Simulation summary

- amorphous InGaZnO4, O atom (neighbours Ga at 1.95 Å (which has 5 O), Zn at 2.01 Å (5 O), Zn at 2.06 Å (3 O), Zn at 2.07 Å (4 O), In at 2.42 Å (6 O); 2.46 Å from the defect) at an O vacancy holding two H (charge +1; as two H on metals; the missing O was bonded to 1 Ga and 3 Zn; nearest metals Zn at 1.8 Å, Zn at 1.9 Å, Zn at 2.6 Å, Ga at 3.1 Å and In at 3.4 Å): LAK on r2SCAN geometries (remark: a learned potential made the glass; the structure isn't a minimum in HSE06; this form is never the stable one in HSE06) oxygen-17 isotropic hyperfine coupling (HFC) -37.3 MHz, principal value of A(¹⁷O) with the smallest magnitude -17.1 MHz, ¹⁷O HFC tensor principal value of intermediate magnitude -17.5 MHz, oxygen-17 principal hyperfine parameter A of largest magnitude -77.2 MHz